Simulation summary

With r2SCAN+D3(BJ), we obtain for a 2D sheet of MgBrAt (#12) (1 layer) (remark: doubtful) a hole mass (harmonic mean over directions) of 0.436 m_e.
Calculations on Sr2Zn2InGa5 (#5) with r2SCAN yield a volume of 21.4 Å³ per atom.